{"compound": "Ga2S2Te", "space_group": "I41md, #109", "system": "+2.4% biaxial strain in the (001) plane", "method": "PBEsol", "ε_⊥ (normal to the (001) plane) [%]": -1.241}